{"formula": "Ti3C2Ga MAX phase", "xc": "PBEsol", "formation energy [eV per atom]": -0.90}
{"formula": "RbNaS", "sg": "F-43m, No. 216", "xc": "r2SCAN", "theoretical lowest direct bandgap [eV]": 2.649}